First-principles data

Formula, Space group, Case, Functional, Distance between Sr and its nearest neighbor Te in the -1 charge state [Å], "Sr displacement from the ideal lattice site, charge state -1 [Å]"
BiSbTe3, P2/m, "strontium substituting for antimony, chemically ordered alloy", r2SCAN+rVV10, 3.22, 0.03